compound & case & method & remark & ⁷¹Ga C_Q [MHz] \\
\hline
amorphous InGaZnO4 & Ga atom (bonded to 6 O; 3.98 Å from the defect) at an O vacancy (charge +2; the missing O was bonded to 3 In and 1 Ga; nearest metals In at 2.1 Å, Ga at 2.3 Å, In at 2.5 Å, In at 3.0 Å and Ga at 3.3 Å) & LAK on r2SCAN geometries & such values missed their lab check; a learned potential made the glass; includes a lasting rearrangement of the glass & 15.0 \\